Q: What does revPBE0 give for Cs2H2SSe (space group P-1, #2)?
A: The calculated smallest direct gap is 4.823 eV and the median energy of the optical transitions is 9.918 eV.

Task: estimate the HSE06 result for chalcopyrite AgInSe2 (uniaxial [001] strain of +0.8%).
Answer: calculated smallest direct gap 0.986 eV, median energy of the optical transitions 5.446 eV, energy relative to the unstrained cell 0.141 meV/atom and uniaxial stress, positive in tension 0.191 GPa
In the lab, unstrained AgInSe2 (I-42d) shows a band gap of 1.18 eV.

Task: estimate the r2SCAN result for CdI3 (space group C2, #5) ((100) in-plane biaxial strain of +0.8%).
Answer: calculated smallest direct gap 2.252 eV

Q: What does DD-RSH-CAM give for Na4CdAs2 (space group R-3m, #166) (biaxially strained by +2.4% in the (0001) plane, cell otherwise fixed)?
A: The calculated smallest direct gap is 1.489 eV.

Q: What does DD-r2SCANH give for C6H2B2Cl2Se4 (space group P-1, #2) ((001) in-plane biaxial strain of -3%)?
A: The calculated smallest direct gap is 4.951 eV.

Q: What does HSE12s give for BaC2 (space group C2/c, #15)?
A: The calculated smallest direct gap is 3.447 eV.

Q: What does HSE06 give for Na2PtS2 (space group Immm, #71) (+1.6% [010] uniaxial strain, lateral dimensions fixed)?
A: The calculated smallest direct gap is 2.665 eV, the hole mass (harmonic mean over directions) is 1.056 m_e, the energy relative to the unstrained cell is 1.081 meV/atom and the uniaxial stress, positive in tension is 1.289 GPa.

Task: estimate the r2SCAN result for Y5Ga3N8 (space group C222, #21).
Answer: calculated smallest direct gap 1.489 eV

Task: estimate the HSE06 result for AuAgCl6 (space group P312) (at 0.5 GPa).
Answer: calculated smallest direct gap 1.302 eV

Q: What does rVV10 give for C14H12O8S4 (space group P-1) (+2% biaxial strain in the (001) plane)?
A: The calculated smallest direct gap is 0.850 eV.

Task: estimate the optB88-vdW result for Ge3Se2Te (space group P3m1, #156).
Answer: calculated smallest direct gap 0.826 eV

Q: What does M06-HF give for C27H20OSe2 (space group P-1, #2)?
A: The calculated smallest direct gap is 7.109 eV.